Crystal	Symmetry	Method	Result
PaPS	P21/c	r2SCAN meta-GGA	electronic contribution to the dielectric constant 17.06
NaK3P2O6F2	P-3m1	r2SCAN meta-GGA	electronic contribution to the dielectric constant 2.21
cubic Li3Bi	Fm-3m	HSE06 hybrid DFT	electronic contribution to the dielectric constant 10.92; frequency of the lowest Γ-point optical mode 159 cm-1; maximum phonon frequency ω_max at Γ (with NAC) 322 cm-1
ReSr2LiO6	I4/m	r2SCAN meta-GGA	electronic contribution to the dielectric constant 4.35; frequency of the lowest Γ-point optical mode 48 cm-1; maximum phonon frequency ω_max at Γ (with NAC) 836 cm-1
ScOF	R-3m	r2SCAN meta-GGA	electronic contribution to the dielectric constant 3.69
NbCu3TeSe3	R3m	r2SCAN meta-GGA	electronic contribution to the dielectric constant 7.46; frequency of the lowest Γ-point optical mode 73 cm-1; maximum phonon frequency ω_max at Γ (with NAC) 317 cm-1; dielectric factor 1/ε∞ − 1/ε0 in the Fröhlich coupling 0.0050
In2Te3O9	Pnma	r2SCAN meta-GGA	electronic contribution to the dielectric constant 4.46; frequency of the lowest Γ-point optical mode 28 cm-1; maximum phonon frequency ω_max at Γ (with NAC) 735 cm-1; mean infrared-active phonon frequency 91 cm-1
MgRb2SiO4	I-4	r2SCAN meta-GGA	electronic contribution to the dielectric constant 2.63; frequency of the lowest Γ-point optical mode 57 cm-1; maximum phonon frequency ω_max at Γ (with NAC) 993 cm-1; mean infrared-active phonon frequency 84 cm-1